r2SCAN predicts that monoclinic F<sub>6</sub>SrTe [C2/m] has an energy of formation of -2.87 eV/atom.

r2SCAN gives CdSeO3 [P21/c] an energy of formation of -1.12 eV/atom. As measured, CdSeO3 (phase not stated) has a formation enthalpy of -576 kJ/mol, or -1.194 eV/atom (298.15 K, crystalline, solution calorimetry).

r2SCAN+rVV10 gives monoclinic Ce<sub>2</sub>K<sub>3</sub>Se<sub>6</sub>Y [C2/m] an energy of formation of -2.04 eV/atom.

r2SCAN+rVV10 gives triclinic C<sub>26</sub>H<sub>36</sub>N<sub>2</sub>O<sub>6</sub>P<sub>2</sub> [P-1] an energy of formation of -0.30 eV/atom.

r2SCAN gives CaNiAl3 [I4mm] an energy of formation of -0.39 eV/atom.

r2SCAN predicts that monoclinic CuRh<sub>3</sub>V<sub>2</sub> [P2/m] has an energy of formation of -0.29 eV/atom.

r2SCAN gives tetragonal Ga<sub>2</sub>V<sub>2</sub>Zr [I4/mmm] an energy of formation of -0.41 eV/atom.

r2SCAN predicts that TaFeCoAl [F-43m] has an energy of formation of -0.38 eV/atom.

r2SCAN gives hexagonal YZn<sub>5</sub> [P6<sub>3</sub>/mmc] an energy of formation of -0.33 eV/atom.

r2SCAN predicts that triclinic Li<sub>4</sub>Mo<sub>5</sub>O<sub>17</sub> [P-1] has an energy of formation of -2.20 eV/atom.

r2SCAN gives orthorhombic potassium tantalum fluoride (K<sub>2</sub>TaF<sub>7</sub>) [Pnma] an energy of formation of -3.46 eV/atom.

r2SCAN gives rhombohedral CaInNi<sub>5</sub> [R-3m] an energy of formation of -0.15 eV/atom.

r2SCAN+U predicts that monoclinic vanadyl difluoride (VOF<sub>2</sub>) [P2] has an energy of formation of -2.85 eV/atom.

r2SCAN+U+rVV10 predicts that monoclinic Cr<sub>2</sub>FeNO<sub>10</sub> [C2/m] has an energy of formation of -1.20 eV/atom.

r2SCAN+rVV10 gives LaSb3 [C2/m] an energy of formation of -0.72 eV/atom.

r2SCAN gives FeCu4ZnAl2 [P4/mmm] an energy of formation of -0.13 eV/atom.

r2SCAN predicts that monoclinic Cl<sub>2</sub>Cs<sub>3</sub>F<sub>6</sub>Re [C2/m] has an energy of formation of -2.50 eV/atom.

r2SCAN predicts that hexagonal La<sub>5</sub>Si<sub>3</sub>Zn [P-62m] has an energy of formation of -0.56 eV/atom.

r2SCAN+rVV10 predicts that monoclinic Ag<sub>3</sub>As<sub>11</sub> [Cm] has an energy of formation of 0.04 eV/atom.

r2SCAN+rVV10 gives triclinic C<sub>2</sub>H<sub>6</sub>TeSBr<sub>4</sub> [P-1] an energy of formation of -0.28 eV/atom.

r2SCAN predicts that trigonal Ba<sub>3</sub>N<sub>6</sub>P<sub>2</sub>Sr [P-3m1] has an energy of formation of -1.07 eV/atom.

r2SCAN+rVV10 predicts that cubic Cl<sub>8</sub>Sn<sub>3</sub>Sr [Pm-3m] has an energy of formation of -1.59 eV/atom.

r2SCAN gives tetragonal Ga<sub>4</sub>LaNb<sub>2</sub> [I4/mmm] an energy of formation of -0.48 eV/atom.

r2SCAN predicts that rhombohedral Ni<sub>3</sub>Sn<sub>2</sub> [R-3m] has an energy of formation of -0.18 eV/atom. In experiments on Ni3Sn2 (phase not stated), the formation enthalpy is -155 kJ/mol (293 K).

r2SCAN gives monoclinic Bi<sub>6</sub>F<sub>2</sub>O<sub>14</sub>P<sub>2</sub>Zn [C2/c] an energy of formation of -1.79 eV/atom.

r2SCAN predicts that monoclinic F<sub>10</sub>ORb<sub>2</sub>Sb<sub>2</sub> [P2<sub>1</sub>/c] has an energy of formation of -2.70 eV/atom.

r2SCAN gives trigonal CdGeIrO<sub>6</sub> [P-31c] an energy of formation of -1.21 eV/atom.

r2SCAN predicts that Ca2MnNi4As3 [P-4m2] has an energy of formation of -0.65 eV/atom.

r2SCAN predicts that tetragonal FePt<sub>2</sub>Ti [I4/mmm] has an energy of formation of -0.78 eV/atom.

r2SCAN predicts that tetragonal Ca<sub>2</sub>Ga<sub>12</sub>Pt [P4/mmm] has an energy of formation of -0.42 eV/atom.

r2SCAN+U gives monoclinic Cu<sub>2</sub>O<sub>8</sub>Pd<sub>3</sub> [C2/m] an energy of formation of -0.60 eV/atom.

r2SCAN gives monoclinic Ac<sub>2</sub>CdO<sub>6</sub>Zr [P2<sub>1</sub>/c] an energy of formation of -3.24 eV/atom.